DFT results

S substituting for Si at the Σ9 (221)[1-10] symmetric tilt grain boundary in fluorite CoSi2, lowest-energy site, one solute atom per 1.27 nm²; r2SCAN; shortest S-Co distance from the solute 2.13 Å; shortest S-Si distance from the solute 2.23 Å; Bader charge of the S solute -0.91 e; Voronoi volume of the S solute 14.3 Å³
S substituting for Si at the coincidence interface of Si-terminated CoSi2(111) with bcc Ta(110), most stable site, one solute atom per 1.22 nm², matched at 5:8 surface cells, rotated by 24.7°, Ta strained by 0.5% and -1.5%; r2SCAN (remark: an idealized interface, with no sites tried inside the Ta); shortest S-Co distance from the solute 2.10 Å; shortest S-Ta distance from the solute 2.33 Å; shortest S-Si distance from the solute 2.63 Å; Bader charge of the S solute -0.93 e; Voronoi volume of the S solute 13.3 Å³
S replacing Si at the coincidence-lattice interface between Si-terminated CoSi2(111) and β-Si3N4(0001), most stable solute position, Γ = 1/0.49 atoms/nm², 4:1 interface supercell, twisted by 0°, Si3N4 lattice strained -1.2% and -1.2%; r2SCAN (remark: an idealized interface, with no sites tried inside the Si3N4); shortest S-Co distance from the solute 2.23 Å; shortest S-Si distance from the solute 2.78 Å; Bader charge of the S solute -0.66 e; Voronoi volume of the S solute 14.2 Å³